| Crystal | Symmetry | Case | Functional | Remark | ²⁷Al isotropic hyperfine coupling constant [MHz] | ²⁷Al anisotropic hyperfine constant b (A∥ = a + 2b) [MHz] |
|---|---|---|---|---|---|---|
| α-Al2O3 | R-3c | La on Al's site, charge +1, spin 1/2, about C1 symmetry, nucleus: Al with 6 O at 1.78 to 2.22 Å, 2.22 Å from the atom with the most spin | DD-PBE0 on HSE06 geometries | the isotropic part lacks core polarization | -23.2 | 0.42 |